At the r²SCAN+U+rVV10 level, trigonal MnMg2F6 in P-31m (remark: the magnetic order is undecided) shows a largest local moment of 4.31 μ_B, a magnetisation μ_0M of 0.00 T and an energy change from FM to the most stable non-FM ordering of 0.0 meV per magnetic atom.

According to r²SCAN+rVV10, hexagonal GaPt2Sb in P-6m2 has a total magnetic moment per atom of 0.00 μB/atom.

At the HSE06 level, CuGa3As2Se2 in P-4m2 shows an electron Fermi-surface complexity factor calculated with the HSE06 hybrid functional of 0.9, a HSE06 electron effective mass along the lightest direction of 0.09 m_e, a HSE06 electron effective mass along the heaviest direction of 0.09 m_e, a minimum same-k energy spacing from the lowest conduction band to the next near the conduction band minimum in HSE06 of 0.96 eV, an assured electron complexity factor (HSE06) of 0.9 and an assured HSE06 electron DOS effective mass of 0.08 m_e.

At the phonons alone in r²SCAN, at 300 K level, orthorhombic Sn5Ni3Y2 in Cmc21 shows a r2SCAN electron mean free path at room temperature of 6.3 nm.

According to r²SCAN, a (0001)-oriented surface of hexagonal Zr5Sb3O in P63/mcm has a surface energy per unit area of 1.17 J/m².

At the r²SCAN, with independent particles level, double perovskite ReYBa2O6 shows an extinction coefficient κ of the film at a wavelength of 365 nm of 0.18 and a n (film, λ = 365 nm) of 2.62.

According to r²SCAN, Fe8Al in I4/mmm has a largest local moment of 2.77 μ_B, a magnetisation μ_0M of 2.24 T, a magnitude of the spin polarization at the Fermi level of 47 % and an energy change from FM to the most stable non-FM ordering of 218 meV per magnetic atom.

According to r²SCAN, B2 RuGa in Pm-3m has an electrical resistivity of a square nanowire 8 nm wide at room temperature (r2SCAN, with any SOC correction) of 16.2 μΩ-cm, a τ_Drude (300 K, r2SCAN, SOC-corrected where applicable) of 8.0 fs, a phonon-limited electrical resistivity at 77 K from the Ziman formula of 1.80 μΩ-cm, a Drude plasma frequency from r2SCAN, SOC-corrected where applicable of 7.61 eV, a (1/ρ)(dρ/dT) of the phonon-limited resistivity at room temperature in r2SCAN with any SOC correction of 0.355 % per K and a resistivity anisotropy ρ_max/ρ_min (r2SCAN, with any spin-orbit correction) of 1.00.

At the r²SCAN level, Sc6MnBi2 in P-62m shows a theoretical density of 5.76 g/cm^3, a decomposition energy ΔE_d (compound minus competing phases) of -35 meV atom⁻¹, a cohesive energy of 4.05 eV/atom and a N(E_F) of 0.43 per eV per atom.

At the HSE06 level, Sc3MoN4 in P2/c (remark: without scattering by spins) shows a κ_lat (a axis, 300 K, HSE06 BTE) of 12.26 W/m-K, a κ_L along b at room temperature (BTE, HSE06) of 10.10 W/m-K, a lattice thermal conductivity along the c axis at room temperature (BTE, HSE06) of 13.84 W/m-K, a HSE06-BTE average κ_lat at room temperature with no isotope scattering of 12.39 W/m-K and a HSE06 BTE lattice thermal conductivity κ_L in the best-conducting direction at room temperature of 13.84 W/m-K.

According to Boltzmann equation in PET-MAD, on a structure that the potential relaxed and DFT didn't, trigonal ZnMg2P2 in P3m1 (temperature: 300) has a mean lattice thermal conductivity κ_L at room temperature (BTE, machine learning potential) of 2.18 W/m-K, a κ_ph at room temperature along the most thermally conductive direction, from the BTE using a machine learning potential (MLP) of 2.48 W/m-K, a lattice thermal conductivity along the least conductive direction at room temperature (BTE, machine-learned potential) of 1.60 W/m-K, an anisotropy factor κ_lat(max)/κ_lat(min) at room temperature from the BTE with MLIP force constants of 1.54, an average isotopically pure lattice thermal conductivity at room temperature (BTE, machine-learning potential) of 2.22 W/m-K and an avg. phonon linewidth/frequency (300 K, BTE, ML potential) of 3.99 %.

According to HSE06, orthorhombic ZnMg5N4 in Pmmn has a HSE06 BTE lattice thermal conductivity κ_L in the best-conducting direction at room temperature of 7.99 W/m-K.

According to r²SCAN, Ni2MnSi in Fm-3m has a shear modulus of 40 GPa and a Young's modulus of 112 GPa.

At the vdW-DF3-opt2 level, rhombohedral Ho2SCl2 in R-3m shows a heat of formation of -2.22 eV/atom.

According to r²SCAN+DMFT at 600 K with a fixed double counting, cubic Co3FeGe in P213 (double counting: fixed, bands: r2scan, kelvin: 600, wavelength: 5000) has a band gap in the paramagnetic state (DMFT optics) of 0.0 eV, a DMFT reflectance at 5000 nm of 86 %, an α(5000 nm) from DMFT of 31.7 per μm, a ratio of DMFT to DFT optical spectral weight up to 0.5 eV of 88 %, a flat-surface solar absorptivity calculated by DMFT of 35.2 % and a DMFT luminous transmittance of a 10 nm thick metallic film of 25 %.

According to r²SCAN, tetragonal Al5CuTe8 in P-42m has an ε_elec from r2SCAN of 7.73.

At the r²SCAN+rVV10 level, γ-tin nitride shows an average volume per atom of 13.1 Å³/atom.

According to r²SCAN, a (10-11)-oriented surface of hexagonal CrBa3Se5 in P63/mcm (remark: perhaps lowered by a distortion) has a surface energy per unit area of 0.53 J/m².

At the Meep, on r²SCAN level, hexagonal Tl2Ba in P63/mmc shows a wire-grid extinction ratio (ER) at λ = 365 nm of 25.1 dB and a WGP transmittance at 365 nm of 68 %.

According to r²SCAN, monoclinic Tl2AuLi3 in Cm (no spin) has a theoretical density of 9.05 g/cm^3, a cohesive energy of 2.35 eV/atom and a N(E_F) of 0.309 per eV per atom.

According to r²SCAN, rhombohedral NiGeF6 in R-3 has a heat of formation of -2.52 eV/atom.

At the r²SCAN level, orthorhombic W2Ti3O12 in Pbcn shows an average volume per atom of 16.4 Å³/atom.

According to fully quasi-harmonic phonons in HSE06 (with r²SCAN's k-mesh correction), double perovskite lanthanum magnesium titanate has a full-QHA orientation-averaged linear expansion coefficient α_L at room temperature with the HSE06 hybrid functional of 8.8 10⁻⁶/K.

At the r²SCAN level, rhombohedral K12Rb2Se7 in R-3 shows an incompressibility of 17 GPa.

According to HSE06 with independent particles, rhombohedral V3PaO6 in R3 has an electronic contribution to the relative permittivity from HSE06 bands at the independent-particle level of 6.42 and an α_HSE06(248 nm) of 19.16 per μm.

According to r²SCAN, triclinic V2TlCl8 in P-1 has a shear modulus of 7 GPa and a Young's modulus of 17 GPa.

At the r²SCAN level, HfNi4P2 in P42/mnm shows an average volume per atom of 11.9 Å³/atom.

According to r²SCAN+rVV10, orthorhombic GeS in Pnma has a lattice thermal conductivity along the most conductive direction at room temperature (dispersion-corrected r2SCAN) of 11.0 W/m-K.

According to isotropic Eliashberg theory in r²SCAN, Pr4Ge2Cl3 in P-3m1 has an isotropic Eliashberg T_c of 0.0 K.

According to time-dependent r²SCAN, monoclinic lithium ruthenate (Li2RuO3) in C2/m has an energy loss at the strongest EEL peak by time-dependent density functional theory of 24.7 eV.

At the r²SCAN level, HfIn in P4/mmm shows a heat of formation of -0.26 eV/atom.

At the r²SCAN+rVV10 level, CdBiSb in P1 shows a theoretical density of 8.46 g/cm^3, a decomposition energy ΔE_d (compound minus competing phases) of 116 meV atom⁻¹, a cohesive energy of 2.14 eV/atom and a N(E_F) of 0.38 per eV per atom.